Computed values

[DFT-r2SCAN] Bi2RhS4 (space group C2/m): N_6s(EF) of Bi in states/(eV·Bi atom) = 0.007, N_6p(EF) of Bi in states/(eV·Bi atom) = 0.15, N_4d(EF) of Rh in states/(eV·Rh atom) = 0.43, N_3p(EF) of S in states/(eV·S atom) = 0.097
[DFT-r2SCAN] Li4Tm3YSe8 (space group R-3m): in-plane electron effective mass m*ab = 0.44 m₀, electron effective mass along c = 0.60 m₀
[DFT-r2SCAN] Ti6Ga2C (space group P-62m): ħω_p = 2.20 eV, root-mean-square Fermi velocity = 2.28 ×10⁵ m/s, product of resistivity and mean free path = 24.6 ×10⁻¹⁶ Ω m², ωp,min = 1.31 eV, highest plasma frequency ωp in any direction = 3.34 eV, ρ0λ along the best axis = 11.3 ×10⁻¹⁶ Ω m²
[DFT-r2SCAN] NiCu3 (space group Cmmm): N(EF) = 0.45 per eV per atom